compound  space group  functional  result
monoclinic AlV$_2$W$_3$  No. 12  r2SCAN  interband ε2 (0.5 eV) 95; interband ε2 (0.75 eV) 65; interband ε2 (1 eV) 47; interband ε2 (1.25 eV) 38; interband ε2 (1.5 eV) 35; interband ε2 (2 eV) 27
Li5Mg7  C2/m  r2SCAN  interband ε2 (3 eV) 4.1; interband ε2 (5 eV) 0.70
rhombohedral Hf$_3$N$_2$  No. 160  r2SCAN  interband ε2 (0.5 eV) 59; interband ε2 (0.75 eV) 51; interband ε2 (1 eV) 37; interband ε2 (1.25 eV) 13; interband ε2 (1.5 eV) 13; interband ε2 (2 eV) 14
monoclinic Ta$_3$Ti$_2$W$_2$  No. 12  r2SCAN  interband ε2 (0.5 eV) 103; interband ε2 (0.75 eV) 58; interband ε2 (1 eV) 41; interband ε2 (1.25 eV) 31; interband ε2 (1.5 eV) 23; interband ε2 (2 eV) 18